First-principles data

| Crystal | Symmetry | Method | Result | expt. |
|---|---|---|---|---|
| HfAsS | Immm | PBEsol+SOC | Drude plasma energy 1.6 eV; RMS Fermi speed 0.39 ×10⁶ m/s; sum of the spin-up and spin-down DOS at the Fermi energy 0.12 per eV per atom; electron–phonon coupling constant λ 0.17; transport electron-phonon coupling constant 0.18; phonon energy at which the cumulative transport electron-phonon coupling reaches half its total 16 meV | - |
| BaCaMg17 | R3m | r2SCAN meta-GGA | Drude plasma energy 3.6 eV; RMS Fermi speed 0.50 ×10⁶ m/s; sum of the spin-up and spin-down DOS at the Fermi energy 0.52 per eV per atom; electron–phonon coupling constant λ 0.31; transport electron-phonon coupling constant 0.30; phonon energy at which the cumulative transport electron-phonon coupling reaches half its total 19 meV | - |
| Mn3Sn2 | Pnma | DFT (PBEsol) | plasma frequency of the majority-spin carriers 1.4 eV; N(E_F) for majority spin 0.30 per eV per atom; λ (majority spin) 0.28; transport EPC parameter in the majority spin channel 0.27; Drude plasma energy ħω_p in the minority-spin channel 1.2 eV; minority-spin DOS at E_F 0.45 per eV per atom | - |
| V6RhGa | Pm-3 | r2SCAN meta-GGA | Drude plasma energy 2.9 eV; RMS Fermi speed 0.21 ×10⁶ m/s; ω_log 24 meV; λ-weighted rms phonon frequency √⟨ω²⟩ 26 meV; electron-phonon coupling constant λ times mean square phonon energy 470 meV²; phonon energy at which the cumulative electron-phonon coupling λ(ω) reaches half its total 24 meV | - |
| SrNi2Al9 | P6/mmm | r2SCAN meta-GGA | plasma energy ħω_p along a 3.9 eV; plasma frequency ω_p along c 4.8 eV | - |
| Sc2AsTe | P63/mmc | PBEsol+SOC | Drude plasma energy 3.3 eV; RMS Fermi speed 0.42 ×10⁶ m/s; ω_log 20 meV; λ-weighted rms phonon frequency √⟨ω²⟩ 23 meV; electron-phonon coupling constant λ times mean square phonon energy 110 meV²; phonon energy at which the cumulative electron-phonon coupling λ(ω) reaches half its total 24 meV | - |
| rock-salt scandium monosulfide | - | r2SCAN meta-GGA | Drude plasma energy 6.7 eV; RMS Fermi speed 0.77 ×10⁶ m/s; ω_log 16 meV; λ-weighted rms phonon frequency √⟨ω²⟩ 19 meV; electron-phonon coupling constant λ times mean square phonon energy 330 meV²; phonon energy at which the cumulative electron-phonon coupling λ(ω) reaches half its total 15 meV | - |
| 4H-Cu | P63/mmc | r2SCAN meta-GGA | Drude plasma energy 8.9 eV; RMS Fermi speed 1.08 ×10⁶ m/s; ω_log 18 meV; λ-weighted rms phonon frequency √⟨ω²⟩ 20 meV; electron-phonon coupling constant λ times mean square phonon energy 58 meV²; phonon energy at which the cumulative electron-phonon coupling λ(ω) reaches half its total 19 meV | Cu (Fm-3m): plasma energy 8.7 eV (Drude fit with constant interband permittivity) |
| YSi3 | I4/mmm | r2SCAN meta-GGA | Drude plasma energy 4.2 eV; RMS Fermi speed 0.59 ×10⁶ m/s; sum of the spin-up and spin-down DOS at the Fermi energy 0.35 per eV per atom; electron–phonon coupling constant λ 0.61; transport electron-phonon coupling constant 0.62; phonon energy at which the cumulative transport electron-phonon coupling reaches half its total 20 meV | - |
| HoRu3B2 | P6/mmm | r2SCAN meta-GGA | Drude plasma energy 4.6 eV; RMS Fermi speed 0.42 ×10⁶ m/s; sum of the spin-up and spin-down DOS at the Fermi energy 0.58 per eV per atom; electron–phonon coupling constant λ 0.73; transport electron-phonon coupling constant 0.80; phonon energy at which the cumulative transport electron-phonon coupling reaches half its total 15 meV | - |
| Ti2AlC | R3m | r2SCAN meta-GGA | Drude plasma energy 3.6 eV; RMS Fermi speed 0.49 ×10⁶ m/s; ω_log 34 meV; λ-weighted rms phonon frequency √⟨ω²⟩ 42 meV; electron-phonon coupling constant λ times mean square phonon energy 280 meV²; phonon energy at which the cumulative electron-phonon coupling λ(ω) reaches half its total 33 meV | - |
| Zr3Cu4Ge2 | P-62m | r2SCAN meta-GGA | Drude plasma energy 2.1 eV; RMS Fermi speed 0.27 ×10⁶ m/s; ω_log 17 meV; λ-weighted rms phonon frequency √⟨ω²⟩ 20 meV; electron-phonon coupling constant λ times mean square phonon energy 110 meV²; phonon energy at which the cumulative electron-phonon coupling λ(ω) reaches half its total 18 meV | - |